Computed values

Formula; Space group; System; Functional; Result; lab value
AlHfIrRu; F-43m; -; DFT-HSE06; "ρ 13.66 g/cm³; mean nearest-neighbour (NN) spacing 2.700 angstrom; unit cell dimension a 6.237 angstrom; average distance from the Hf site to its 8 nearest neighbors 2.700 angstrom"; -
CuNaS; P6_3/mmc; -; vdW-DF2; "elastic stiffness c44 10.45 GPa; Poisson's ratio from the Hill-averaged bulk and shear moduli 0.304; longitudinal acoustic velocity (polycrystalline average) 4.349 km/s; transverse sound velocity vt of the polycrystalline aggregate 2.306 km/s; θD from the mean sound velocity 285.4 K"; -
27R-SiC; R3m; -0.8% biaxial strain in the (0001) plane; DFT-PBEsol; computed electronic band gap 1.87 eV; unstrained SiC (21R): band gap = 2.85 eV (4 K, indirect, exciton energy gap (exciton binding energy not added))
CuRb5Sb2; R-3m; -; DFT (LDA); electron band mass 0.15 m_e; -
Sr2Co3O5; Immm; -; mBEEF; net magnetization 0.75 Bohr magnetons per atom; -
NaRuPb2O6; R3; -; DFT-r2SCAN; formation energy -1.24 eV per atom; -
open-framework Si (Si24); Cmcm; -1.6% uniaxial strain along [010]; DFT-r2SCAN; "strain energy per atom 3.355 meV/atom; stress along the uniaxial loading direction (positive for tension) -3.092 GPa"; -
WVC2; Amm2; -; WC; DOS within ~0.2 eV of EF 0.734 states/eV per atom; -
ZrLiSi; P-6m2; -; PET-OMAD-S (machine-learned potential); atomic volume 15.7 Å³ per atom; -
Cd3InZn; Cm; -; PET-OMAD-S (machine-learned potential); lowest optical-branch frequency at the BZ center (negative for an imaginary mode) 47.14 cm-1; -
CrPd3; Pm-3m; on the lattice of CrRh3; WC; net magnetization 0.62 Bohr magnetons per atom; -
LiLuZn; P-62m; -; vdW-DF-cx; DOS within ~0.4 eV of EF 0.818 states/eV per atom; -
Al2Nb2Ru5Ti; P4/mmm; -; SOGGA; formation energy -0.55 eV per atom; -
AuGaYZn2; I-4m2; -; DFT-PBEsol; K0 98 GPa; -
NbS2; C2/m; -; SCAN+rVV10; computed electronic band gap 0.00 eV; NbS2 (phase not stated): band gap = 0 eV (a metal, no gap)
HfSiTa; P4/nmm; -; PET-OMat-S (machine-learned potential); lowest optical-branch frequency at the BZ center (negative for an imaginary mode) 95.77 cm-1; -
D022 Ni3V; -; +0.75% biaxial strain in the (001) plane; DFT-r2SCAN; "unit cell dimension a 3.516 angstrom; c-axis lattice parameter 7.073 angstrom; ρ 8.623 g/cm³; mean nearest-neighbour (NN) spacing 2.486 angstrom; minimum first-shell distance around Ni 2.486 angstrom; largest Ni–ligand distance in the first coordination shell 2.493 angstrom"; unstrained Ni3V (TiAl3 type (DO22), I4/mmm): a = 3.55 Å
La6AsPSe4; C2/m; -; DFT-PBEsol; lowest optical-branch frequency at the BZ center (negative for an imaginary mode) 78.73 cm-1; -
XA-type CoFe2Si; -; -; AM05; formation energy -0.45 eV per atom; -
B3InN4; P-43m; -; PET-OMat-S (machine-learned potential); "Voigt–Reuss–Hill shear modulus 119.6 GPa; Hill Young's modulus EH 310.1 GPa; elastic stiffness c11 410.1 GPa; elastic stiffness c12 176.0 GPa; elastic stiffness c44 121.3 GPa; Poisson's ratio from the Hill-averaged bulk and shear moduli 0.297"; -
AlCaPdSi2; I-4m2; +2.4% biaxial strain in the (100) plane; SevenNet-l3i5 (machine-learned potential); atomic volume 18.3 Å³ per atom; -
Y2AuPd; Fm-3m; -; WC; "DOS within ~0.2 eV of EF 0.712 states/eV per atom; average Fermi velocity 5.396 10⁵ m/s"; -
CdIn2GeSbAs3; Cm; +1.5% uniaxial strain along [010]; B3LYP+SOC; "strain energy per atom 1.327 meV/atom; stress along the uniaxial loading direction (positive for tension) 0.950 GPa"; -
H4PtSr2; I4/mmm; -; DFT-r2SCAN; formation energy -0.71 eV per atom; -